## SbMe3 adsorbed on α-cristobalite SiO2(101) with 4.9 single silanols per nm², coverage 0.61 per nm², intact
r2SCAN+rVV10 results
remark: this method missed its lab check
adsorption energy (negative if bound): -0.49 eV